Relaxed structures from a DFT study of interstitial N at the 90° Shockley partial in Ge (Fd-3m)

They can include metastable forms and reference structures, such as a clean host or a free molecule. Learned potentials proposed many of the starting structures, and made any amorphous part.

The defect in the dipole's cell (Ge576N, charge -1), relaxed in r2SCAN:
577
Lattice="19.6782 -19.7375 0.0104 21.9969 19.7375 -0.0297 0 0 16.0607" pbc="T T T"
Ge 20.493 -16.86 0.023
Ge 22.774 -16.019 0.018
Ge 15.707 -13.591 0.012
Ge 22.688 -13.562 0.01
Ge 18.03 -12.753 0.013
Ge 24.966 -12.695 0.004
Ge 10.999 -10.304 0.016
Ge 18.013 -10.284 0.009
Ge 24.945 -10.253 -0.002
Ge 20.338 -9.457 0.004
Ge 20.38 -6.995 0.004
Ge 15.734 -6.167 0.001
Ge 22.706 -6.164 -0.002
Ge 8.613 -6.143 0.01
Ge 36.338 -3.834 0.019
Ge 8.531 -3.667 0
Ge 15.842 -3.696 0.001
Ge 22.822 -3.704 0.001
Ge 3.83 -2.875 0.026
Ge 18.217 -2.887 -0.001
Ge 25.153 -2.869 -0.007
Ge 18.532 -0.434 0.007
Ge 25.436 -0.416 0.018
Ge 38.295 -0.45 0.002
Ge 20.868 0.412 -0.008
Ge 27.798 0.391 0
Ge 28.135 2.847 0.011
Ge 35.46 2.776 -0.003
Ge 7.667 2.917 -0.004
Ge 21.148 2.866 0
Ge 14.354 3.014 0.013
Ge 23.491 3.704 0.003
Ge 37.774 3.677 -0.012
Ge 16.659 3.754 -0.002
Ge 30.614 6.117 0.026
Ge 16.72 6.189 -0.003
Ge 23.603 6.165 -0.002
Ge 32.973 6.924 -0.004
Ge 19.025 6.997 -0.006
Ge 25.942 6.984 0.003
Ge 19.048 9.444 -0.004
Ge 25.977 9.452 -0.002
Ge 14.46 10.241 0.009
Ge 21.35 10.277 -0.008
Ge 28.31 10.269 0.008
Ge 14.438 12.67 0.025
Ge 21.317 12.734 -0.008
Ge 28.288 12.745 -0.004
Ge 16.73 13.477 0
Ge 23.62 13.564 -0.009
Ge 23.526 16.023 -0.008
Ge 18.897 16.823 -0.006
Ge 3.503 -0.412 0.097
Ge 1.142 0.414 0.053
Ge 7.949 0.449 0.075
Ge 30.534 3.63 0.053
Ge 13.925 0.636 0.273
Ge 11.605 0.646 1.306
N 32.953 -0.239 1.428
Ge 11.037 2.998 1.839
Ge 12.201 -6.087 1.943
Ge 12.239 -3.581 1.875
Ge 34.763 -0.553 1.904
Ge 29.053 -0.479 1.918
Ge 8.713 7.072 1.931
Ge 17.017 -16.86 2.021
Ge 19.317 -16.019 2.025
Ge 19.222 -13.561 2.018
Ge 26.121 -13.523 1.996
Ge 14.502 -12.792 2.021
Ge 21.527 -12.733 2.014
Ge 14.502 -10.298 2.011
Ge 21.502 -10.275 2.009
Ge 28.379 -10.242 1.972
Ge 16.841 -9.465 2.019
Ge 30.695 -9.488 1.987
Ge 9.835 -9.437 2.027
Ge 23.808 -9.436 2.007
Ge 30.693 -7.067 1.987
Ge 16.881 -6.987 2.021
Ge 23.849 -6.983 2.003
Ge 9.845 -6.927 2.013
Ge 19.228 -6.174 2.015
Ge 26.164 -6.164 1.988
Ge 32.969 -6.233 2.044
Ge 5.035 -3.683 2.038
Ge 19.34 -3.708 2.019
Ge 26.279 -3.707 1.986
Ge 35.202 -2.983 2.011
Ge 21.689 -2.877 2.008
Ge 28.61 -2.921 1.993
Ge 7.359 -2.824 2.046
Ge 14.685 -2.822 1.986
Ge 21.938 -0.419 2.021
Ge 17.498 0.413 2.037
Ge 24.285 0.423 1.998
Ge 39.371 0.417 2.002
Ge 4.258 2.888 2.019
Ge 17.717 2.869 2.01
Ge 24.629 2.874 2.014
Ge 34.175 3.553 2.004
Ge 20.036 3.698 2.01
Ge 27.009 3.685 2.027
Ge 6.503 3.771 1.981
Ge 13.267 3.893 1.993
Ge 34.16 6.064 1.998
Ge 20.143 6.155 2.003
Ge 27.105 6.157 2.015
Ge 13.294 6.298 2.002
Ge 29.467 6.948 2.046
Ge 15.607 7.021 2.004
Ge 22.46 6.994 2.005
Ge 15.613 9.447 2.009
Ge 29.497 9.445 2.019
Ge 22.498 9.455 2.003
Ge 17.908 10.26 2.008
Ge 24.817 10.286 2.004
Ge 17.875 12.698 2.012
Ge 24.795 12.751 2.002
Ge 20.155 13.55 2
Ge 27.115 13.587 2.004
Ge 20.058 16.002 1.997
Ge 22.334 16.846 1.998
Ge 22.02 19.309 2.014
Ge 32.937 -3.792 2.058
Ge 15.181 -0.39 2.083
Ge 4.673 0.438 2.1
Ge 31.732 2.817 2.081
Ge 7.086 -0.353 2.203
Ge 31.46 0.367 2.407
Ge 11.743 -0.359 3.611
Ge 11.136 -2.767 3.911
Ge 27.81 0.36 3.884
Ge 35.83 0.391 3.931
Ge 9.881 3.855 3.86
Ge 9.868 6.279 3.916
Ge 20.496 -16.851 4.035
Ge 22.778 -16.01 4.034
Ge 15.726 -13.576 4.026
Ge 22.683 -13.559 4.023
Ge 18.046 -12.747 4.027
Ge 24.972 -12.726 4.014
Ge 11.005 -10.302 4.03
Ge 18.025 -10.281 4.022
Ge 24.94 -10.282 4.01
Ge 20.347 -9.458 4.018
Ge 27.234 -9.461 3.99
Ge 13.335 -9.431 4.012
Ge 20.39 -6.996 4.015
Ge 27.246 -7.033 3.999
Ge 13.355 -6.927 3.987
Ge 29.557 -6.303 3.997
Ge 22.713 -6.161 4.009
Ge 8.685 -6.053 4.032
Ge 15.719 -6.136 4.027
Ge 29.59 -3.898 4.002
Ge 36.329 -3.772 4.026
Ge 15.796 -3.655 4.034
Ge 22.832 -3.703 4.003
Ge 8.674 -3.532 4.026
Ge 3.801 -2.88 4.034
Ge 18.192 -2.872 4.029
Ge 25.162 -2.874 3.989
Ge 3.471 -0.417 4.046
Ge 25.446 -0.419 3.96
Ge 38.213 -0.435 3.965
Ge 1.14 0.425 4.029
Ge 28.176 2.813 4.026
Ge 14.288 2.904 3.978
Ge 21.153 2.868 4.019
Ge 35.484 2.85 4.003
Ge 7.615 3.018 4.016
Ge 16.603 3.698 4.012
Ge 23.495 3.708 4.016
Ge 37.807 3.695 4
Ge 16.697 6.149 4.008
Ge 23.61 6.174 4.012
Ge 32.996 6.927 4.016
Ge 19.006 6.971 4.01
Ge 25.95 7.001 4.014
Ge 12.157 7.072 4.006
Ge 19.039 9.42 4.008
Ge 12.153 9.491 4.007
Ge 25.995 9.476 4.01
Ge 14.464 10.253 4.009
Ge 21.338 10.268 4.009
Ge 28.333 10.313 4.014
Ge 14.445 12.681 4.019
Ge 21.308 12.726 4.007
Ge 28.337 12.805 4.007
Ge 16.722 13.521 4.014
Ge 23.608 13.558 4.007
Ge 23.506 16.015 4.004
Ge 18.899 16.842 3.999
Ge 31.82 -3.002 4.12
Ge 18.492 -0.418 4.095
Ge 14.038 0.441 4.064
Ge 20.854 0.414 4.054
Ge 30.609 3.582 4.126
Ge 30.639 6.089 4.07
Ge 8.05 0.63 4.304
Ge 31.304 -0.65 4.71
Ge 10.359 0.64 5.344
Ge 28.979 -0.624 5.768
Ge 10.916 2.983 5.869
Ge 17.006 -16.864 6.048
Ge 19.31 -16.029 6.046
Ge 19.218 -13.568 6.04
Ge 26.116 -13.509 6.038
Ge 14.55 -12.743 6.036
Ge 21.523 -12.742 6.035
Ge 14.528 -10.264 6.019
Ge 21.495 -10.284 6.03
Ge 28.385 -10.256 5.993
Ge 23.799 -9.453 6.019
Ge 30.687 -9.46 6.024
Ge 9.836 -9.441 6.039
Ge 16.862 -9.448 6.028
Ge 16.9 -6.979 6.023
Ge 23.83 -7.003 6.019
Ge 30.69 -7.039 6.029
Ge 9.845 -6.936 6.036
Ge 32.993 -6.273 6.045
Ge 19.244 -6.168 6.022
Ge 26.137 -6.192 6.007
Ge 12.196 -6.094 6.012
Ge 26.211 -3.752 6.009
Ge 5.016 -3.699 6.03
Ge 19.362 -3.707 6.02
Ge 12.226 -3.591 5.987
Ge 28.519 -3.007 5.987
Ge 21.714 -2.874 6.014
Ge 35.19 -2.921 6.023
Ge 7.32 -2.819 6.022
Ge 22.027 -0.423 6.02
Ge 34.958 -0.443 6.018
Ge 24.379 0.416 5.994
Ge 39.35 0.41 5.987
Ge 4.257 2.901 6.033
Ge 17.7 2.86 6.024
Ge 24.64 2.874 6.015
Ge 13.227 3.742 5.995
Ge 20.027 3.69 6.021
Ge 27.012 3.68 6.012
Ge 34.308 3.672 6.046
Ge 6.509 3.794 6.044
Ge 20.138 6.15 6.017
Ge 34.225 6.147 6.024
Ge 13.262 6.188 5.999
Ge 27.108 6.155 6.014
Ge 8.727 7.048 5.952
Ge 15.572 6.981 6.009
Ge 22.456 6.988 6.016
Ge 29.458 6.975 6.04
Ge 15.595 9.42 6.01
Ge 22.495 9.449 6.014
Ge 29.492 9.462 6.023
Ge 17.896 10.241 6.01
Ge 24.813 10.279 6.015
Ge 17.873 12.684 6.006
Ge 24.788 12.743 6.012
Ge 20.15 13.554 6.01
Ge 27.104 13.576 6.01
Ge 20.06 16.012 6.01
Ge 22.339 16.853 6.012
Ge 22.037 19.321 6.008
Ge 32.973 -3.851 6.08
Ge 14.64 -2.821 6.068
Ge 6.801 -0.382 6.133
Ge 4.497 0.435 6.078
Ge 17.321 0.418 6.102
Ge 31.987 2.801 6.12
Ge 14.895 -0.353 6.206
Ge 32.677 0.391 6.382
Ge 10.226 -0.391 7.623
Ge 10.855 -2.803 7.918
Ge 27.974 0.351 7.883
Ge 9.882 3.842 7.911
Ge 22.686 -13.56 8.044
Ge 24.966 -12.692 8.037
Ge 18.021 -10.274 8.043
Ge 24.947 -10.249 8.031
Ge 13.346 -9.457 8.029
Ge 20.344 -9.452 8.038
Ge 27.249 -9.43 8.002
Ge 13.383 -6.968 8.004
Ge 20.385 -6.989 8.037
Ge 27.278 -6.989 8.015
Ge 15.74 -6.162 8.033
Ge 22.711 -6.16 8.03
Ge 29.585 -6.191 8.033
Ge 8.613 -6.141 8.041
Ge 36.34 -3.802 8.003
Ge 8.53 -3.665 8.031
Ge 15.848 -3.693 8.033
Ge 22.827 -3.698 8.03
Ge 29.635 -3.746 8.032
Ge 18.225 -2.883 8.03
Ge 25.161 -2.869 8.019
Ge 18.549 -0.432 8.036
Ge 25.546 -0.425 7.965
Ge 38.338 -0.439 8.035
Ge 20.894 0.408 8.016
Ge 36.027 0.366 8.046
Ge 28.206 2.823 7.985
Ge 7.664 2.919 8.027
Ge 21.153 2.864 8.025
Ge 14.352 3.012 8.042
Ge 30.612 3.605 8.043
Ge 23.494 3.699 8.02
Ge 37.813 3.695 8.045
Ge 16.656 3.753 8.025
Ge 30.641 6.104 8.026
Ge 16.719 6.187 8.017
Ge 23.604 6.162 8.021
Ge 9.86 6.264 7.962
Ge 32.994 6.938 8.028
Ge 12.158 7.04 8.003
Ge 19.023 6.996 8.021
Ge 25.942 6.981 8.019
Ge 19.049 9.442 8.018
Ge 12.156 9.462 8.009
Ge 25.977 9.451 8.021
Ge 14.467 10.229 8.02
Ge 21.349 10.281 8.019
Ge 28.306 10.28 8.026
Ge 14.452 12.653 8.032
Ge 21.317 12.738 8.018
Ge 28.285 12.754 8.02
Ge 16.73 13.499 8.005
Ge 23.619 13.57 8.02
Ge 23.524 16.029 8.021
Ge 18.907 16.831 8.019
Ge 20.487 -16.857 8.06
Ge 22.771 -16.019 8.052
Ge 15.726 -13.574 8.053
Ge 18.045 -12.743 8.051
Ge 11.007 -10.295 8.05
Ge 31.952 -3.011 8.126
Ge 3.829 -2.872 8.054
Ge 3.491 -0.41 8.124
Ge 1.124 0.415 8.087
Ge 7.946 0.45 8.107
Ge 35.51 2.81 8.06
Ge 13.923 0.634 8.305
Ge 32.492 -0.654 8.585
Ge 11.604 0.645 9.337
Ge 12.241 -3.58 9.906
Ge 34.721 -0.665 9.854
Ge 11.036 2.996 9.869
Ge 26.118 -13.526 10.029
Ge 14.499 -10.31 10.046
Ge 21.501 -10.277 10.043
Ge 28.374 -10.246 10.007
Ge 30.683 -9.487 10.027
Ge 23.806 -9.436 10.04
Ge 30.683 -7.064 10.035
Ge 23.847 -6.983 10.038
Ge 9.846 -6.926 10.044
Ge 19.229 -6.173 10.047
Ge 26.159 -6.158 10.026
Ge 12.202 -6.086 9.975
Ge 26.264 -3.704 10.028
Ge 35.228 -3.051 10.028
Ge 21.699 -2.875 10.038
Ge 28.578 -2.894 10.048
Ge 14.688 -2.821 10.017
Ge 21.998 -0.42 10.03
Ge 28.86 -0.442 10.019
Ge 24.377 0.409 9.987
Ge 17.719 2.874 10.038
Ge 24.646 2.867 10.017
Ge 34.146 3.511 10.049
Ge 20.041 3.698 10.036
Ge 27.025 3.667 10.001
Ge 6.5 3.769 10.013
Ge 13.266 3.89 10.022
Ge 34.147 6.036 10.032
Ge 27.112 6.146 10.016
Ge 20.144 6.155 10.03
Ge 13.296 6.294 10.03
Ge 15.611 7.009 10.025
Ge 22.462 6.991 10.03
Ge 29.465 6.964 10.032
Ge 8.709 7.069 9.964
Ge 15.622 9.429 10.021
Ge 22.497 9.454 10.03
Ge 29.494 9.455 10.026
Ge 17.91 10.26 10.024
Ge 24.817 10.282 10.029
Ge 17.878 12.7 10.019
Ge 24.792 12.749 10.031
Ge 20.157 13.551 10.027
Ge 27.112 13.586 10.033
Ge 20.062 16.002 10.027
Ge 22.336 16.847 10.027
Ge 17.015 -16.88 10.08
Ge 19.312 -16.027 10.072
Ge 19.219 -13.569 10.059
Ge 14.491 -12.81 10.06
Ge 21.524 -12.736 10.05
Ge 16.838 -9.471 10.053
Ge 9.835 -9.435 10.057
Ge 16.882 -6.99 10.054
Ge 32.992 -6.344 10.067
Ge 32.989 -3.944 10.112
Ge 5.03 -3.684 10.068
Ge 19.346 -3.705 10.05
Ge 7.354 -2.825 10.077
Ge 15.187 -0.39 10.111
Ge 4.661 0.435 10.132
Ge 17.506 0.416 10.063
Ge 39.348 0.394 10.079
Ge 31.684 2.763 10.1
Ge 4.254 2.886 10.052
Ge 22.006 19.307 10.056
Ge 7.078 -0.355 10.232
Ge 31.164 0.338 10.31
Ge 11.745 -0.36 11.64
Ge 11.135 -2.768 11.941
Ge 9.88 3.849 11.889
Ge 9.867 6.271 11.944
Ge 24.975 -12.718 12.046
Ge 24.95 -10.268 12.042
Ge 13.328 -9.439 12.042
Ge 27.243 -9.436 12.022
Ge 20.384 -7.004 12.048
Ge 27.271 -6.996 12.033
Ge 13.354 -6.932 12.018
Ge 22.707 -6.163 12.044
Ge 29.577 -6.214 12.038
Ge 29.657 -3.776 12.043
Ge 36.379 -3.814 12.039
Ge 22.828 -3.704 12.042
Ge 25.155 -2.867 12.034
Ge 25.421 -0.412 12.034
Ge 38.134 -0.445 12.043
Ge 35.625 0.233 12.04
Ge 27.754 0.415 12.015
Ge 14.291 2.903 12.007
Ge 21.163 2.867 12.042
Ge 28.131 2.863 12.045
Ge 7.614 3.012 12.046
Ge 37.736 3.622 12.045
Ge 16.605 3.701 12.042
Ge 23.509 3.699 12.032
Ge 16.698 6.154 12.04
Ge 23.616 6.166 12.034
Ge 32.977 6.915 12.041
Ge 19.007 6.975 12.038
Ge 25.959 6.986 12.03
Ge 12.156 7.06 12.033
Ge 19.036 9.426 12.035
Ge 12.154 9.476 12.033
Ge 25.996 9.466 12.033
Ge 14.481 10.193 12.034
Ge 21.338 10.266 12.038
Ge 28.334 10.304 12.038
Ge 14.478 12.599 12.037
Ge 21.305 12.723 12.038
Ge 28.335 12.799 12.035
Ge 16.737 13.488 12.033
Ge 23.606 13.554 12.037
Ge 23.501 16.011 12.037
Ge 18.927 16.852 12.033
Ge 20.5 -16.856 12.074
Ge 22.78 -16.009 12.068
Ge 15.691 -13.635 12.063
Ge 22.687 -13.556 12.056
Ge 18.017 -12.777 12.063
Ge 11.001 -10.31 12.061
Ge 18.01 -10.305 12.055
Ge 20.336 -9.469 12.051
Ge 8.682 -6.054 12.062
Ge 15.717 -6.138 12.058
Ge 15.798 -3.655 12.064
Ge 8.672 -3.533 12.056
Ge 31.936 -2.964 12.088
Ge 3.797 -2.885 12.068
Ge 18.195 -2.87 12.058
Ge 3.464 -0.423 12.082
Ge 18.511 -0.416 12.115
Ge 1.131 0.417 12.07
Ge 14.041 0.44 12.091
Ge 20.885 0.411 12.066
Ge 35.394 2.734 12.057
Ge 30.527 3.667 12.083
Ge 30.607 6.139 12.06
Ge 32.43 -0.546 12.208
Ge 8.049 0.625 12.333
Ge 10.36 0.638 13.373
Ge 10.918 2.98 13.899
Ge 14.495 -10.315 14.046
Ge 28.378 -10.27 14.018
Ge 30.676 -9.482 14.044
Ge 23.805 -9.44 14.048
Ge 30.681 -7.068 14.04
Ge 23.844 -6.985 14.05
Ge 33.001 -6.385 14.042
Ge 26.154 -6.153 14.039
Ge 12.194 -6.095 14.041
Ge 33.007 -4.001 14.015
Ge 26.257 -3.699 14.043
Ge 12.226 -3.591 14.016
Ge 28.573 -2.896 14.034
Ge 28.832 -0.438 14.033
Ge 39.34 0.383 14.024
Ge 13.229 3.737 14.024
Ge 20.035 3.691 14.047
Ge 13.264 6.182 14.028
Ge 20.141 6.152 14.046
Ge 8.723 7.037 13.979
Ge 15.574 6.977 14.05
Ge 22.463 6.983 14.044
Ge 22.496 9.445 14.044
Ge 17.896 10.238 14.046
Ge 24.817 10.27 14.043
Ge 17.871 12.68 14.045
Ge 24.788 12.735 14.041
Ge 20.15 13.547 14.047
Ge 27.106 13.566 14.042
Ge 20.057 16.002 14.045
Ge 16.996 -16.89 14.076
Ge 19.299 -16.038 14.075
Ge 19.214 -13.577 14.069
Ge 26.114 -13.515 14.066
Ge 14.483 -12.814 14.062
Ge 21.521 -12.741 14.064
Ge 21.498 -10.281 14.059
Ge 16.836 -9.479 14.057
Ge 9.832 -9.445 14.068
Ge 16.885 -7.001 14.052
Ge 9.843 -6.939 14.065
Ge 19.231 -6.181 14.053
Ge 5.016 -3.707 14.062
Ge 19.352 -3.716 14.052
Ge 35.232 -3.076 14.054
Ge 21.703 -2.878 14.05
Ge 7.319 -2.822 14.053
Ge 14.64 -2.82 14.097
Ge 22.004 -0.424 14.065
Ge 4.499 0.43 14.108
Ge 17.328 0.42 14.124
Ge 24.343 0.421 14.057
Ge 31.157 0.358 14.094
Ge 31.668 2.783 14.094
Ge 4.26 2.897 14.063
Ge 17.704 2.865 14.054
Ge 24.626 2.878 14.055
Ge 34.134 3.51 14.065
Ge 26.99 3.696 14.059
Ge 6.51 3.789 14.073
Ge 34.139 6.035 14.052
Ge 27.098 6.165 14.053
Ge 29.451 6.976 14.072
Ge 15.596 9.415 14.06
Ge 29.488 9.46 14.056
Ge 22.337 16.847 14.05
Ge 22.031 19.313 14.056
Ge 34.696 -0.698 14.186
Ge 6.803 -0.385 14.163
Ge 14.9 -0.352 14.232
Ge 32.584 -0.764 15.702
Ge 10.228 -0.392 15.652
Ge 10.855 -2.804 15.947
Ge 9.884 3.84 15.94
Ge 27.245 -9.439 16.026
Ge 13.379 -6.975 16.03
Ge 27.274 -7.001 16.037
Ge 29.581 -6.222 16.043
Ge 29.638 -3.787 16.029
Ge 31.954 -3.101 15.999
Ge 35.959 0.335 16.021
Ge 9.86 6.262 15.99
Ge 12.16 7.035 16.03
Ge 12.156 9.456 16.031
Ge 13.337 -9.466 16.055
